First-principles data

Formula & Symmetry & System & Method & Remark & Result & measured \\
\hline
PtAl$_4$Ge & P4/mmm & - & GGA-PBEsol & - & volume per atom 17.7 Å^3/atom & - \\
CaZn$_5$S$_4$Te$_2$ & P3m1 & - & PET-MAD-S 1.6 (machine-learned potential) & without LO-TO splitting & highest Γ-point phonon frequency 334 1/cm & - \\
CsTlO$_2$ & R3m & - & HSE06 & - & computed E$_g$ (direct) 2.230 eV & - \\
InAlN$_2$ & I-42d & -1.5% [001] uniaxial strain & revPBE0 & - & computed bandgap 3.22 eV & Al0.5In0.5N (alloy, wurtzite, P63mc): optical gap 2.56 eV (film, sputtered on sapphire, degenerate n-type 10^20-10^21 cm-3, Burstein-Moss shifted) \\
Ti2Pb & Cmcm & - & WC & - & D(E) averaged from about 0.2 eV below to about 0.2 eV above E$_F$ 1.233 states/eV per atom & - \\
AlB2-type NbB2 & P6/mmm & -0.8% biaxial strain in the (10-10) plane & PET-OMAD-S (machine-learned potential) & - & volume per atom 9.0 Å^3/atom & - \\
ZnHfN$_2$ & R-3m & - & PBE0-1/3 & - & computed bandgap 3.56 eV & - \\
Hf$_4$PbSiAs$_6$ & I-42m & - & GGA-PBEsol & - & bulk modulus B$_0$ 117 GPa & - \\
Zr2S3Te & P3m1 & on the lattice of Pt2S3Te & r2SCAN+D3(BJ) & - & D(E) averaged from about 0.2 eV below to about 0.2 eV above E$_F$ 0.189 states/eV per atom & - \\
TaNb2Te6H3 & Cm & - & r2SCAN+D3(BJ) & - & frequency of the lowest Γ-point optical mode (negative values denote imaginary frequencies) 105.6 1/cm & - \\
In$_5$P$_2$Bi$_3$ & I-4m2 & - & r²SCAN & - & ρ$_{calc}$ 6.368 g/cm3; average nearest-neighbor distance ⟨d$_{NN}$⟩ 2.734 angstrom; cell parameter a 4.520 angstrom; c 32.24 angstrom; average distance from the Bi site to its 4 nearest neighbors 2.873 angstrom & - \\
In3Ga3As4Sb2 & P3m1 & - & r²SCAN & - & frequency of the lowest Γ-point optical mode (negative values denote imaginary frequencies) 27.35 1/cm & - \\